At the DFT-PBEsol level, CdBeS2 (Pna21) shows a shear modulus of 34 GPa and a Young's modulus of 88 GPa.
At the DFT (r2SCAN) level, HgO8ThV2 (I-4m2, no. 119) shows a shear modulus of 30 GPa and a Young's modulus of 85 GPa.